ZrTiS4 in No. 156, uniaxially strained by -0.75% along [11-20] / PET-MAD-S 1.6+D3(BJ) (machine-learned potential) / softest optical mode frequency at q = 0 (negative if unstable): 22.23 cm-1
Zn2SeTe in No. 160 / Stillinger-Weber (force field) / softest optical mode frequency at q = 0 (negative if unstable): 76.21 cm-1
NiMnCoRu in No. 47 / MACE-MPA-0 (machine-learned potential) / softest optical mode frequency at q = 0 (negative if unstable): 168.1 cm-1
Au4NF in P-43m / PW91 / softest optical mode frequency at q = 0 (negative if unstable): 20.23 cm-1